DFT results

At the DFT (LDA) level, CsKSBr3I3 (R3m) (remark: doubtful: the cell and its end members may not have kept one structure) shows a formation energy referenced to the R3m phases of K2SBr3I3 and Cs2SBr3I3 of 2.274 meV per atom.